Calculated properties

With RPBE on rescaled r2SCAN geometries, we obtain for a substrate-free layer, 1.02 nm thick, parallel to the (100) plane of Al₃Sc (scandium trialuminide) in Pm3̄m (5 atomic layers, both faces Al-terminated, 300 K, current along [010]) (remark: not checked against measurements) a width-normalised Sharvin conductance GSh/W of 7.19 G₀/nm, a ballistic conductance per unit cross-sectional area of 0.539 ×10¹⁵ S/m², a ratio of ballistic conductance per cross-sectional area to that of the bulk of 0.938 and a ratio of electrical conductivity to that of the bulk for a common constant relaxation time of 0.871.

With RPBE on rescaled r2SCAN geometries, we obtain for a substrate-free layer, 1.12 nm thick, parallel to the (101̄0) plane of MoP (molybdenum phosphide) in P6̄m2 (8 atomic layers, unlike faces with the top one P-terminated, with 9.7 N atoms/nm² adsorbed in an ordered layer on the top face, 300 K, current along [1-210]) (remark: not checked against measurements) a width-normalised Sharvin conductance GSh/W of 8.16 G₀/nm, a ballistic conductance per unit cross-sectional area of 0.561 ×10¹⁵ S/m², a ratio of ballistic conductance per cross-sectional area to that of the bulk of 0.928, a ratio of electrical conductivity to that of the bulk for a common constant relaxation time of 0.724 and a G_bal/G_bal,clean along the same crystal direction of 1.00.

With RPBE on rescaled r2SCAN geometries, we obtain for a substrate-free layer, 0.67 nm thick, parallel to the (110) plane of Mo (molybdenum) in Im3̄m (3 atomic layers, with 7.1 H atoms/nm² adsorbed in an ordered layer on the top face, 300 K, current along [1-1-1]) (remark: not checked against measurements) a G_ball/W (ΔEF = -0.2 eV) of 11.3 G₀/nm, a G_ball/W (ΔEF = -0.1 eV) of 11.1 G₀/nm, a G_ball/W (ΔEF = +0.1 eV) of 12.3 G₀/nm and a G_ball/W (ΔEF = +0.2 eV) of 12.7 G₀/nm.

Calculations on a substrate-free layer, 1.1 nm thick, parallel to the (111) plane of Rh (rhodium) in Fm3̄m (5 atomic layers, with 8 F atoms/nm² adsorbed in an ordered layer on the top face, 300 K, current along [1-21]) with r2SCAN (remark: not checked against measurements) yield a width-normalised Sharvin conductance GSh/W of 21.1 G₀/nm, a ballistic conductance per unit cross-sectional area of 1.49 ×10¹⁵ S/m², a ratio of ballistic conductance per cross-sectional area to that of the bulk of 0.644 and a ratio of electrical conductivity to that of the bulk for a common constant relaxation time of 0.489.

Calculations on a substrate-free layer, 0.78 nm thick, parallel to the (111) plane of RuAl (ruthenium aluminide) in Pm3̄m (9 atomic layers, both faces Al-terminated, with 6.5 Cl atoms/nm² adsorbed in an ordered layer on the top face, 300 K, current along [1-21]) with RPBE on rescaled r2SCAN geometries (remark: not checked against measurements) yield a G_ball/W (ΔEF = -0.2 eV) of 5.99 G₀/nm, a G_ball/W (ΔEF = -0.1 eV) of 5.19 G₀/nm, a G_ball/W (ΔEF = +0.1 eV) of 5.84 G₀/nm and a G_ball/W (ΔEF = +0.2 eV) of 6.09 G₀/nm.

Calculations on a free-standing 0.25 nm thick (110) film of Cu in Fm-3m (2 atomic layers, 300 K, current along [001]) with RPBE on rescaled r2SCAN geometries (remark: not checked against measurements) yield a width-normalised Sharvin conductance GSh/W of 4.25 G₀/nm, a ballistic conductance per unit cross-sectional area of 1.27 ×10¹⁵ S/m², a ratio of ballistic conductance per cross-sectional area to that of the bulk of 1.21 and a ratio of electrical conductivity to that of the bulk for a common constant relaxation time of 1.18.

With RPBE on rescaled PBEsol geometries, we obtain for a substrate-free layer, 1.73 nm thick, parallel to the (100) plane of Co (cobalt) in Fm3̄m (10 atomic layers, 300 K, current along [001]) (remark: not checked against measurements) a G_ball/W (ΔEF = -0.2 eV) of 30.0 G₀/nm, a G_ball/W (ΔEF = -0.1 eV) of 31.4 G₀/nm, a G_ball/W (ΔEF = +0.1 eV) of 32.6 G₀/nm and a G_ball/W (ΔEF = +0.2 eV) of 31.7 G₀/nm.

With RPBE on rescaled PBEsol geometries, we obtain for a substrate-free layer, 1.27 nm thick, parallel to the (100) plane of CoAl (cobalt aluminide) in Pm3̄m (9 atomic layers, both faces Al-terminated, 300 K, current along [011]) (remark: not checked against measurements) a G_ball/W (ΔEF = -0.2 eV) of 9.41 G₀/nm, a G_ball/W (ΔEF = -0.1 eV) of 9.16 G₀/nm, a G_ball/W (ΔEF = +0.1 eV) of 10.6 G₀/nm and a G_ball/W (ΔEF = +0.2 eV) of 13.0 G₀/nm.

Calculations on a free-standing 1.87 nm thick (101) film of CuAl2 in I4/mcm (30 atomic layers, both faces Al-terminated and cut 0.34 Å above the next Cu layer, 300 K, current along [010]) with PBEsol on rescaled r2SCAN geometries (remark: not checked against measurements) yield a G_ball/W (ΔEF = -0.2 eV) of 14.7 G₀/nm, a G_ball/W (ΔEF = -0.1 eV) of 15.5 G₀/nm, a G_ball/W (ΔEF = +0.1 eV) of 14.0 G₀/nm and a G_ball/W (ΔEF = +0.2 eV) of 15.2 G₀/nm.

Calculations on a substrate-free layer, 1.75 nm thick, parallel to the (112̄0) plane of WC (tungsten carbide) in P6̄m2 (12 atomic layers, 300 K, current along [0001]) with PBEsol on rescaled r2SCAN geometries (remark: not checked against measurements; functionals differ widely on its moments) yield a G_ball/W (ΔEF = -0.2 eV) of 6.99 G₀/nm, a G_ball/W (ΔEF = -0.1 eV) of 7.30 G₀/nm, a G_ball/W (ΔEF = +0.1 eV) of 10.6 G₀/nm and a G_ball/W (ΔEF = +0.2 eV) of 10.6 G₀/nm.

With RPBE on rescaled r2SCAN geometries, we obtain for a substrate-free layer, 0.68 nm thick, parallel to the (110) plane of WSi₂ (tungsten disilicide) in I4/mmm (3 atomic layers, with 5.6 H atoms/nm² adsorbed in an ordered layer on the top face, 300 K, current along [1-10]) (remark: not checked against measurements) a G_ball/W (ΔEF = -0.2 eV) of 5.75 G₀/nm, a G_ball/W (ΔEF = -0.1 eV) of 5.23 G₀/nm, a G_ball/W (ΔEF = +0.1 eV) of 3.47 G₀/nm and a G_ball/W (ΔEF = +0.2 eV) of 3.69 G₀/nm.

Calculations on a free-standing 0.27 nm thick (11-20) film of Ru in P63/mmc (2 atomic layers, 300 K, current along [0001]) with PBEsol + non-self-consistent spin-orbit coupling on rescaled r2SCAN geometries (remark: not checked against measurements; functionals differ widely on its moments) yield a width-normalised Sharvin conductance GSh/W of 3.86 G₀/nm, a ballistic conductance per unit cross-sectional area of 1.11 ×10¹⁵ S/m², a ratio of ballistic conductance per cross-sectional area to that of the bulk of 0.669 and a ratio of electrical conductivity to that of the bulk for a common constant relaxation time of 0.219.

Calculations on a substrate-free layer, 1.15 nm thick, parallel to the (111) plane of Al (aluminum) in Fm3̄m (5 atomic layers, with 7.3 N atoms/nm² adsorbed in an ordered layer on the top face, 300 K, current along [1-21]) with r2SCAN (remark: not checked against measurements) yield a width-normalised Sharvin conductance GSh/W of 13.0 G₀/nm, a ballistic conductance per unit cross-sectional area of 0.873 ×10¹⁵ S/m², a ratio of ballistic conductance per cross-sectional area to that of the bulk of 0.613, a ratio of electrical conductivity to that of the bulk for a common constant relaxation time of 0.354 and a G_bal/G_bal,clean along the same crystal direction of 0.610.

Calculations on a substrate-free layer, 1.78 nm thick, parallel to the (111) plane of Ir (iridium) in Fm3̄m (8 atomic layers, 300 K, current along [1-21]) with PBEsol + non-self-consistent spin-orbit coupling on rescaled r2SCAN geometries (remark: not checked against measurements) yield a width-normalised Sharvin conductance GSh/W of 36.3 G₀/nm, a ballistic conductance per unit cross-sectional area of 1.59 ×10¹⁵ S/m², a ratio of ballistic conductance per cross-sectional area to that of the bulk of 0.828 and a ratio of electrical conductivity to that of the bulk for a common constant relaxation time of 0.667.

With RPBE on rescaled r2SCAN geometries, we obtain for a substrate-free layer, 3.04 nm thick, parallel to the (110) plane of NiAl (nickel monoaluminide) in Pm3̄m (15 atomic layers, 300 K, current along [1-10]) (remark: not checked against measurements) a width-normalised Sharvin conductance GSh/W of 35.3 G₀/nm, a ballistic conductance per unit cross-sectional area of 0.885 ×10¹⁵ S/m², a ratio of ballistic conductance per cross-sectional area to that of the bulk of 0.887 and a ratio of electrical conductivity to that of the bulk for a common constant relaxation time of 0.800.

Calculations on a substrate-free layer, 1.53 nm thick, parallel to the (111) plane of CoSi₂ (cobalt disilicide) in Fm3̄m (15 atomic layers, both faces Si-terminated and cut 0.77 Å above the next Co layer, 300 K, current along [10-1]) with r2SCAN (remark: not checked against measurements) yield a G_ball/W (ΔEF = -0.2 eV) of 16.7 G₀/nm, a G_ball/W (ΔEF = -0.1 eV) of 15.8 G₀/nm, a G_ball/W (ΔEF = +0.1 eV) of 15.1 G₀/nm and a G_ball/W (ΔEF = +0.2 eV) of 13.2 G₀/nm.

Calculations on a substrate-free layer, 0.43 nm thick, parallel to the (112) plane of TaP (tantalum phosphide) in I4₁md (4 atomic layers, unlike faces with the top one Ta-terminated, 300 K, current along [11-1]) with RPBE on rescaled r2SCAN geometries (remark: not checked against measurements; very sensitive to the Fermi level) yield a G_ball/W (ΔEF = -0.2 eV) of 3.31 G₀/nm, a G_ball/W (ΔEF = -0.1 eV) of 1.31 G₀/nm, a G_ball/W (ΔEF = +0.1 eV) of 1.35 G₀/nm and a G_ball/W (ΔEF = +0.2 eV) of 2.53 G₀/nm.

Calculations on a free-standing 0.41 nm thick (100) film of Ag in Fm-3m (2 atomic layers, 300 K, current along [001]) with r2SCAN (remark: not checked against measurements) yield a width-normalised Sharvin conductance GSh/W of 5.33 G₀/nm, a ballistic conductance per unit cross-sectional area of 1.01 ×10¹⁵ S/m², a ratio of ballistic conductance per cross-sectional area to that of the bulk of 1.18 and a ratio of electrical conductivity to that of the bulk for a common constant relaxation time of 1.08.

With PBEsol on rescaled r2SCAN geometries, we obtain for a substrate-free layer, 0.69 nm thick, parallel to the (100) plane of NbAs (niobium arsenide) in I4₁md (4 atomic layers, with 2.4 H atoms/nm² adsorbed in an ordered layer on the top face, 300 K, current along [010]) (remark: not checked against measurements; a slightly lower magnetic state may exist) a G_ball/W (ΔEF = -0.2 eV) of 3.09 G₀/nm, a G_ball/W (ΔEF = -0.1 eV) of 3.13 G₀/nm, a G_ball/W (ΔEF = +0.1 eV) of 3.47 G₀/nm and a G_ball/W (ΔEF = +0.2 eV) of 2.55 G₀/nm.

With PBEsol on rescaled r2SCAN geometries, we obtain for a substrate-free layer, 0.95 nm thick, parallel to the (111) plane of Au (gold) in Fm3̄m (4 atomic layers, 300 K, current along [10-1]) (remark: not checked against measurements) a width-normalised Sharvin conductance GSh/W of 11.8 G₀/nm, a ballistic conductance per unit cross-sectional area of 0.966 ×10¹⁵ S/m², a ratio of ballistic conductance per cross-sectional area to that of the bulk of 1.05 and a ratio of electrical conductivity to that of the bulk for a common constant relaxation time of 1.02.

Calculations on a substrate-free layer, 1.17 nm thick, parallel to the (010) plane of NiSi (nickel monosilicide) in Pnma (7 atomic layers, with 3.5 H atoms/nm² adsorbed in an ordered layer on the top face, 300 K, current along [100]) with PBEsol on rescaled r2SCAN geometries (remark: not checked against measurements) yield a G_ball/W (ΔEF = -0.2 eV) of 6.90 G₀/nm, a G_ball/W (ΔEF = -0.1 eV) of 7.49 G₀/nm, a G_ball/W (ΔEF = +0.1 eV) of 8.14 G₀/nm and a G_ball/W (ΔEF = +0.2 eV) of 8.01 G₀/nm.

Calculations on a free-standing 1.24 nm thick (111) film of NiSi2 in Fm-3m (12 atomic layers, both faces Si-terminated and cut 0.78 Å above the next Ni layer, 300 K, current along [10-1]) with r2SCAN (remark: not checked against measurements) yield a width-normalised Sharvin conductance GSh/W of 7.70 G₀/nm, a ballistic conductance per unit cross-sectional area of 0.480 ×10¹⁵ S/m², a ratio of ballistic conductance per cross-sectional area to that of the bulk of 0.870 and a ratio of electrical conductivity to that of the bulk for a common constant relaxation time of 0.859.

Calculations on a substrate-free layer, 0.62 nm thick, parallel to the (110) plane of RuSi (ruthenium monosilicide) in Pm3̄m (3 atomic layers, 300 K, current along [001]) with PBEsol + non-self-consistent spin-orbit coupling on rescaled r2SCAN geometries (remark: not checked against measurements) yield a G_ball/W (ΔEF = -0.2 eV) of 7.91 G₀/nm, a G_ball/W (ΔEF = -0.1 eV) of 7.88 G₀/nm, a G_ball/W (ΔEF = +0.1 eV) of 7.95 G₀/nm and a G_ball/W (ΔEF = +0.2 eV) of 7.57 G₀/nm.

Calculations on a substrate-free layer, 0.54 nm thick, parallel to the (111) plane of RhSi (rhodium silicide) in P2₁3 (8 atomic layers, unlike faces with the top one Rh-terminated and cut 0.81 Å above the next Si layer, 300 K, current along [1-21]) with PBEsol on rescaled r2SCAN geometries (remark: not checked against measurements) yield a width-normalised Sharvin conductance GSh/W of 2.67 G₀/nm, a ballistic conductance per unit cross-sectional area of 0.383 ×10¹⁵ S/m², a ratio of ballistic conductance per cross-sectional area to that of the bulk of 3.77 and a ratio of electrical conductivity to that of the bulk for a common constant relaxation time of 2.43.